* phosphorus replacing germanium at the interface between NiGe(001) and Ge(001), 1.03×10¹⁴ per cm²: r²SCAN (remark: the Fermi level reaches a band edge; an idealized interface; this method failed its lab check) electron barrier 0.37 eV, hole barrier -0.02 eV
* I41/amd WB(001) on Pmn21 Cu3AsS4(110): r²SCAN+rVV10 with HSE06 band edges (remark: this method failed a lab check: a barrier's change between two metals on one substrate) electron barrier 0.45 eV, hole barrier 0.52 eV
* Fm-3m Pt(111) on P63mc CdS(0001)A: r²SCAN+rVV10 with HSE06 band edges (remark: this method failed a lab check: a barrier's change between two metals on one substrate) electron barrier 1.25 eV, hole barrier 0.94 eV; vs expt.: Pt on CdS: Schottky barrier for electrons = 1.1 eV (300 K, n-type, chemically prepared surface, photoelectric)
* V3Sn/GaN(10-10): r²SCAN with HSE06 band edges (remark: this method failed its lab check) electron barrier 0.33 eV, hole barrier 2.82 eV
* Ti3InN(110)/CaMg2Bi2(0001): r²SCAN+rVV10 with HSE06 band edges (remark: this method failed a lab check: a barrier's change between two metals on one substrate) electron barrier 0.31 eV
* amorphous Nb0.6Si0.4O2.3 on 4H-SiC: r²SCAN with hybrid band edges (remark: a learned potential made the glass; this method failed a lab check: barrier for electrons) electron barrier 0.343 eV
* Pmmn CuTe(001) on Fm-3m CaF2(111): r²SCAN+rVV10 with HSE06 band edges (remark: this method failed a lab check: a barrier's change between two metals on one substrate) electron barrier 4.83 eV, hole barrier 4.66 eV
* Ta2C(0001)/MgS(100): r²SCAN+rVV10 with HSE06 band edges (remark: this method failed a lab check: a barrier's change between two metals on one substrate) electron barrier 0.22 eV, hole barrier 3.61 eV
* I4/mmm TiGa3(112) on Pnma NaMgF3(010): r²SCAN+rVV10 with HSE06 band edges (remark: this method failed a lab check: a barrier's change between two metals on one substrate) electron barrier 3.06 eV, hole barrier 6.55 eV
* Cr3Ge on Cd2SeTe(001): r²SCAN with HSE06 band edges (remark: this method failed its lab check) electron barrier 0.19 eV, hole barrier 0.90 eV
* a-Al0.5Si0.5O0.7N0.7 on top of Si: r²SCAN with hybrid band edges (remark: a learned potential made the glass; this method failed its lab check) electron barrier 1.445 eV, hole barrier 3.295 eV
* Sr-terminated SrSnO3(010) with a Pd(001) overlayer: r²SCAN+rVV10 with HSE06 band edges electron barrier 0.90 eV
* YAlO3(001) with a Pd(001) overlayer: r²SCAN+rVV10 with HSE06 band edges electron barrier 4.15 eV
* Mo2B(101)/cubic ZnS(110): r²SCAN+rVV10 with HSE06 band edges (remark: this method failed a lab check: a barrier's change between two metals on one substrate) electron barrier 1.34 eV, hole barrier 2.06 eV
* Au/AlGaSb2(001): r²SCAN with HSE06 band edges (remark: this method failed a lab check: a barrier's change between two contacts on one III–V crystal; this method failed a lab check: a barrier's change between two nitrides or other such compounds on Si or Ge) electron barrier 0.54 eV, hole barrier 0.31 eV
* ThTe(110)/V2Se9(110): r²SCAN+rVV10 with HSE06 band edges (remark: this method failed a lab check: a barrier's change between two metals on one substrate) electron barrier 0.57 eV, hole barrier 0.96 eV
* AuGa2/4H-SiC(000-1): r²SCAN with HSE06 band edges (remark: this method failed its lab check) electron barrier 2.33 eV, hole barrier 0.80 eV
* corundum-structured In2O3(01−12) with a Pt(111) overlayer: r²SCAN+rVV10 with HSE06 band edges electron barrier 0.31 eV
* HfPd3 on InAlP2(001): r²SCAN with HSE06 band edges (remark: this method failed its lab check) electron barrier 1.23 eV, hole barrier 1.00 eV
* a-Al0.8La0.2O1.5 on top of 1L WSe2: r²SCAN with hybrid band edges (remark: a learned potential made the glass; this method failed its lab check) electron barrier 1.882 eV, hole barrier 3.079 eV
* Cu2As on 4H-SiC(000-1): r²SCAN with HSE06 band edges (remark: this method failed its lab check) electron barrier 1.44 eV, hole barrier 1.70 eV
* P4/nmm PaAs2(001) on P4/nmm LaOCl(001): r²SCAN+rVV10 with HSE06 band edges (remark: this method failed a lab check: a barrier's change between two metals on one substrate) electron barrier 2.09 eV, hole barrier 3.52 eV
* TiSi2(010) [Cmcm]/ZnP2(001): r²SCAN+rVV10 with HSE06 band edges (remark: this method failed a lab check: a barrier's change between two metals on one substrate) electron barrier 1.08 eV, hole barrier 1.04 eV
* Y3Si5 on Si(001), with segregated La: r²SCAN with HSE06 band edges (remark: this method failed its lab check) electron barrier 0.19 eV, hole barrier 0.93 eV